{"formula": "Tl2MgO4", "sg": "Fd-3m", "xc": "r2SCAN meta-GGA", "density [g/cm³]": 8.41, "energy above competing phases [meV/atom]": 86, "cohesive energy [eV/atom]": 3.79}
{"formula": "ZrV4As2", "sg": "P42/mnm", "xc": "DFT (PBEsol)", "density [g/cm³]": 7.05, "states at Fermi level [per eV per atom]": 0.73}
{"formula": "rhombohedral Cs2NaAcI6", "sg": "R-3, No. 148", "xc": "r2SCAN+rVV10", "density [g/cm³]": 4.40, "energy above competing phases [meV/atom]": 51, "cohesive energy [eV/atom]": 3.25}
{"formula": "trigonal BaTaNbO6", "sg": "P312, No. 149", "xc": "DFT (PBE)", "density [g/cm³]": 5.86, "energy above competing phases [meV/atom]": -3, "cohesive energy [eV/atom]": 6.91}